Calculated properties

DFT (PBEsol) gives Mo self-diffusion along the coincidence interface of Mo(110) with Ti(0001) (15:14 surface cells in registry, relative rotation 0.4°, titanium strained by 1.4% and -0.6%) (remark: the same calculation in r2SCAN missed its lab check; an idealized interface; may depend on the cell's width; metastable, as the host can rebuild around the defect; the interface's composition is only metastable; not relaxed in its magnetic state) a formation energy of the Mo self-interstitial of -1.04 eV.